- amorphous InGaZnO₄ quenched at 3 K/ps, Zn atom (bonded to 4 O at 1.87 to 2.08 Å), defect-free, quenched sample 5: r2SCAN with semicore states (remark: such values missed their lab check; a learned potential made the glass) ⁶⁷Zn NMR quadrupolar coupling parameter C_Q -27.8 MHz